Simulation summary

compound; symmetry; method; result
Y2Ag2SeS3; Cm; r2SCAN; "mean on site force constant (Ag) 45 N/m; mean on site force constant (Y) 110 N/m; mean on site force constant (Se) 106 N/m; mean on site force constant (S) 101 N/m"
Mg3WO6; R-3; r2SCAN; "mean on site force constant (Mg) 152 N/m; mean on site force constant (W) 662 N/m; mean on site force constant (O) 237 N/m"
stannite Cu2MnSnSe4; I-42m; r2SCAN; "mean on site force constant (Cu) 59 N/m; mean on site force constant (Mn) 94 N/m; mean on site force constant (Sn) 168 N/m; mean on site force constant (Se) 123 N/m"
CaCrSi4O10; P4/ncc; r2SCAN+U; "mean on site force constant (Ca) 115 N/m; mean on site force constant (Cr) 251 N/m; mean on site force constant (Si) 771 N/m; mean on site force constant (O) 369 N/m"
α-cristobalite AlPO4; -; r2SCAN; "mean on site force constant (Al) 475 N/m; mean on site force constant (P) 1099 N/m; mean on site force constant (O) 414 N/m"
CoGaRhO4; P4122; r2SCAN+U; "mean on site force constant (Co) 177 N/m; mean on site force constant (Ga) 271 N/m; mean on site force constant (Rh) 551 N/m; mean on site force constant (O) 240 N/m"
Ac2O2Se; P-3m1; r2SCAN; "mean on site force constant (Ac) 172 N/m; mean on site force constant (O) 105 N/m; mean on site force constant (Se) 84 N/m"
C10H12S4; P-1; r2SCAN+rVV10; "mean on site force constant (C) 701 N/m; mean on site force constant (H) 222 N/m; mean on site force constant (S) 285 N/m"
CuRhSnSe4; Imma; r2SCAN; "mean on site force constant (Cu) 54 N/m; mean on site force constant (Rh) 231 N/m; mean on site force constant (Sn) 161 N/m; mean on site force constant (Se) 143 N/m"
MnOF; P41212; r2SCAN+U; "mean on site force constant (Mn) 301 N/m; mean on site force constant (O) 202 N/m; mean on site force constant (F) 118 N/m"
Be2SnSiP4; I-4; r2SCAN; "mean on site force constant (Be) 135 N/m; mean on site force constant (Sn) 218 N/m; mean on site force constant (Si) 242 N/m; mean on site force constant (P) 203 N/m"
BeP2; C2/c; r2SCAN; "mean on site force constant (Be) 165 N/m; mean on site force constant (P) 236 N/m"
Ca3Pd4Ge4; Immm; r2SCAN; "mean on site force constant (Ca) 53 N/m; mean on site force constant (Pd) 104 N/m; mean on site force constant (Ge) 130 N/m"
Mg2V3O8; C2/m; r2SCAN+U; "mean on site force constant (Mg) 118 N/m; mean on site force constant (V) 384 N/m; mean on site force constant (O) 226 N/m"
Ba5Au2O8; I4/mmm; r2SCAN; "mean on site force constant (Ba) 100 N/m; mean on site force constant (Au) 400 N/m; mean on site force constant (O) 132 N/m"
K3Zn2F7; I4/mmm; r2SCAN; "mean on site force constant (K) 44 N/m; mean on site force constant (Zn) 188 N/m; mean on site force constant (F) 82 N/m"
Ag2Al2SeS3; C2; r2SCAN; "mean on site force constant (Ag) 44 N/m; mean on site force constant (Al) 194 N/m; mean on site force constant (Se) 143 N/m; mean on site force constant (S) 153 N/m"
NiPt2O6; P-31m; r2SCAN+U; "mean on site force constant (Ni) 140 N/m; mean on site force constant (Pt) 673 N/m; mean on site force constant (O) 241 N/m"
AuGeSiP3; Cm; r2SCAN; "mean on site force constant (Au) 88 N/m; mean on site force constant (Ge) 193 N/m; mean on site force constant (Si) 209 N/m; mean on site force constant (P) 191 N/m"
olivine-type NaTmGeO4; -; r2SCAN; "mean on site force constant (Na) 64 N/m; mean on site force constant (Tm) 253 N/m; mean on site force constant (Ge) 596 N/m; mean on site force constant (O) 235 N/m"
Zr5Te6; P-3m1; r2SCAN+rVV10; "mean on site force constant (Zr) 130 N/m; mean on site force constant (Te) 131 N/m"
Ag3MnF8; R-3; r2SCAN+U; "mean on site force constant (Ag) 101 N/m; mean on site force constant (Mn) 577 N/m; mean on site force constant (F) 107 N/m"
FeV2Se4; Cm; r2SCAN; "mean on site force constant (Fe) 94 N/m; mean on site force constant (V) 126 N/m; mean on site force constant (Se) 128 N/m"
ZrTi3N4; Cmmm; r2SCAN; "mean on site force constant (Zr) 296 N/m; mean on site force constant (Ti) 165 N/m; mean on site force constant (N) 221 N/m"